Within r2SCAN+rVV10, a surface O atom (bonded to Si, and to Cu of the adsorbate; 0.4 Å below the adsorbate-free surface's top heavy atom) beside the adsorbed product of the step O-Cu(hfac)* + HCOOH → O-Cu(O2CH)* + Hhfac (earlier: Cu(hfac)2 binds at O-H and loses hfac as Hhfac) on α-cristobalite SiO2(101) with 4.9 single silanols per nm² (coverage 0.61 per nm²) (remark: the product may have lower forms) is found to have a d(O–Si) of 1.60 Å and a length of the O-Cu bond to the adsorbed species of 1.85 Å. An O atom (bonded to Si and Ti of the surface) of reacted SO2 (split into 2 × O (on Si and Ti) and S (on Si and Ti)) on bare C54-TiSi2(001) (coverage 0.64 per nm²) was studied in r2SCAN+rVV10 (remark: the thin slab distorts; the surface is metastable, as it has a lower form; other products may be lower), where its O–Si bond length to the surface equals 1.69 Å, its O–Ti bond length to the surface equals 1.85 Å and its height above the topmost non-hydrogen atom of the adsorbate-free surface equals 1.2 Å.